{"formula": "V6RhGa", "sg": "Pm-3", "case": "neutral V vacancy, 32-atom cell", "xc": "HISS", "density of electronic states g(E) within roughly 0.4 eV on either side of the Fermi level [states/eV per atom]": 0.645}
{"formula": "Sc₂C", "sg": "P3̄m1", "case": "P_{C} center, 1 in 9", "xc": "r2SCAN", "density of electronic states g(E) within roughly 0.4 eV on either side of the Fermi level [states/eV per atom]": 0.768}
{"formula": "Pd₂CuIn", "sg": "P4/mmm", "case": "V_{Cu}[0] center, 32-atom cell", "xc": "HSE06", "density of electronic states g(E) within roughly 0.4 eV on either side of the Fermi level [states/eV per atom]": 0.199}
{"formula": "LaYRh₄Si₄", "sg": "P4/mmm", "case": "V_{Y}[0] center, 40-atom cell", "xc": "r2SCAN+SOC", "density of electronic states g(E) within roughly 0.4 eV on either side of the Fermi level [states/eV per atom]": 0.427}